amorphous-phase InGaZnO4, O atom (bonded to 3 In; 3.29 Å from the defect) at an O vacancy (charge 0; the missing O was bonded to 1 In and 3 Ga; nearest metals Ga at 1.8 Å, Ga at 2.3 Å, Ga at 2.3 Å, In at 2.4 Å and Ga at 3.6 Å) by r²SCAN (remark: not checked against measurements; a learned potential made the glass; it may ionize in a larger cell; with the core hole its sign may differ) → O 1s BE shift (initial state only) vs. mean O BE of the defect-free film -0.56 eV, O 1s binding energy shift without final-state effects, relative to the same atom in the absence of the defect 0.00 eV